Computed values

PBEsol run on Ti2TaFe (space group P4/mmm) finished: average DOS within approximately ±0.4 eV of the Fermi level = 0.863 states/eV per atom